{"formula": "CaRuSn₂", "sg": "Cmcm", "case": "(010) surface", "xc": "the study of adsorption in HSE06+D4 (starting from r2SCAN's structures)", "adsorption energy of H by HSE06+D4 [eV]": -0.41, "adsorption energy of N by HSE06+D4 [eV]": 0.38, "adsorption energy of H less that of N by HSE06+D4 [eV]": -0.79}
{"formula": "CaPdCu", "sg": "Imma", "case": "(001) surface", "xc": "the study of adsorption in HSE06+D4 (starting from r2SCAN's structures)", "adsorption energy of H by HSE06+D4 [eV]": -0.86, "adsorption energy of CO by HSE06+D4 [eV]": -1.71, "adsorption energy of H less that of CO by HSE06+D4 [eV]": 0.85}
{"formula": "orthorhombic FeSi₂", "case": "(110) surface", "xc": "the study of adsorption in HSE06+D4 (starting from r2SCAN's structures)", "adsorption energy of H by HSE06+D4 [eV]": -0.84}
{"formula": "Ru₂Be₂Ga", "sg": "I4/mmm", "case": "(001) surface", "xc": "the study of adsorption in HSE06+D4 (starting from r2SCAN's structures)", "adsorption energy of H by HSE06+D4 [eV]": -0.895}